Calculated properties

BEEF-vdW run on L21 Co₂FeAl, platinum incorporated on the cobalt sublattice, 1 in 16 (remark: doubtful) finished: density of states N(E) averaged over approximately EF ± 0.4 eV = 0.476 states/eV per atom, spin polarization around the Fermi energy = -20.55 %
GGA-PBEsol run on roterbärite (CuPdBiSe₃) finished: theoretical minimum vertical band gap = 0.378 eV
optB88-vdW run on Ca4AuSnN2 [Amm2], (010) surface, 7.0 Å film finished: density of states N(E) averaged over approximately EF ± 0.2 eV = 0.423 states/eV per atom
r²SCAN run on Pt₂GeSn [Pmmn, no. 59], (100) surface plane, 6.0 Å film finished: electron work function = 4.69 eV